Within r2SCAN meta-GGA, lanthanum osmium iridium boride (LaOsIrB2) (Fdd2) is found to have a mean atomic volume of 15.4 Å3/atom.

magnesium carbide (Mg2C) (Fm-3m) was studied in r2SCAN meta-GGA, where its mean atomic volume equals 13.3 Å3/atom.

Within r2SCAN meta-GGA, Cu3S2 (P-4m2) is found to have a mean atomic volume of 15.6 Å3/atom.

mercury manganese fluoride (HgMnF6) (R-3) was studied in r2SCAN+rVV10, where its mean atomic volume equals 12.7 Å3/atom.

Within DFT (PBE), hexagonal GdSi2 is found to have a mean atomic volume of 19.4 Å3/atom.

Ti2Ni5Pt (Ama2) was studied in r2SCAN meta-GGA, where its mean atomic volume equals 12.1 Å3/atom.

Within r2SCAN meta-GGA, the Mn-Co-Ga compound Mn2CoGa (R-3m) is found to have a mean atomic volume of 12.9 Å3/atom.

Gd(OH)S (P2_1/m) was studied in r2SCAN+rVV10, where its mean atomic volume equals 15.9 Å3/atom.